Calculated properties

## YOsO4 in P2/c, #13
r²SCAN results
net spin moment: 0.00 μB/atom

## Cs2SnI in I-4, #82
r²SCAN+rVV10 results
net spin moment: 0.00 μB/atom

## β-Cu2P2O7 in C2/m
PBE results
net spin moment: 0.00 μB/atom

## Lu6Ni2Sn in Immm, #71
r²SCAN results
net spin moment: 0.00 μB/atom

## Mn5FeGa2 in P-4m2, #115
r²SCAN results
net spin moment: 0.37 μB/atom

## AuTaS3 in Cmcm, #63
r²SCAN results
net spin moment: 0.00 μB/atom

## RbCrI3 in P21/c
r²SCAN+rVV10 results
net spin moment: 0.00 μB/atom

## GdAg2 in I4/mmm
PBE results
net spin moment: 0.00 μB/atom

## Cs3Cr2Br2Cl7 in Cm, #8
r²SCAN+U results
remark: the magnetic order is undecided
net spin moment: 0.00 μB/atom

## Ba2Fe3O6Te in Fmm2, #42
r²SCAN results
net spin moment: 0.00 μB/atom

## YIrAs in Pnma, #62
r²SCAN results
net spin moment: 0.00 μB/atom

## Mn3W2Br12 in C2/m, #12
r²SCAN+U+rVV10 results
remark: the magnetic order is undecided
net spin moment: 0.88 μB/atom